DFT results

Compound, Symmetry, Case, Functional, Remark, Result
SnPbSSe, Pmm2, -, DFT-PBE, -, volume per atom 28.2 Å3/atom
LaYSiGeO7, P1, under biaxial strain of +1.2% in the (010) plane, DFT-PBE, doubtful, reciprocal of the direction-averaged inverse hole effective mass 2.415 m₀
CdIn2Ge2, I41/amd, -, rSCAN, -, density of electronic states g(E) within roughly 0.2 eV on either side of the Fermi level 0.414 states/eV per atom
AlBN2, P3m1, pressure: 4 GPa, DFT-PBEsol, -, lowest optical-branch frequency at the BZ center (negative for an imaginary mode) 301.2 1/cm; mean high-frequency relative permittivity 4.916